DFT results

| Crystal | Symmetry | Functional | Bulk modulus [GPa] |
|---|---|---|---|
| Cr3Si-type RhNb<sub>3</sub> | - | DFT-r2SCAN | 215 |
| CsYIn2BrCl5 | P1 | DFT-r2SCAN | 5 |
| ordered Sn<sub>0.75</sub>Si<sub>0.25</sub>O<sub>2</sub> | Immm, #71 | rigid-ion Morse (force field) | 226 |
| HfSc<sub>2</sub>O<sub>4</sub> | Cmmm, #65 | SevenNet-0 (machine-learned potential) | 109 |
| ordered In<sub>0.75</sub>Al<sub>0.25</sub>As<sub>0.5</sub>Sb<sub>0.5</sub> | P3m1, #156 | PET-OMat-S (machine-learned potential) | 43 |
| BiAlCdS | R3m, #160 | DFT-PBEsol | 48 |
| Cu<sub>3</sub>Ni<sub>2</sub>Pt | P-6m2, #187 | MACE-MPA-0 (machine-learned potential) | 160 |
| IrSr<sub>2</sub> | Fm-3m, #225 | PET-OMAD-S (machine-learned potential) | 43 |
| GeSSe | P21/c | HSE06+D3(BJ) | 18 |
| CdHfN2 | I41/amd | SG4 | 193 |
| MgCd3Te2S2 | Fmm2 | AM05 | 46 |
| Pb<sub>2</sub>TeCl<sub>2</sub> | P-3m1, #164 | WC | 37 |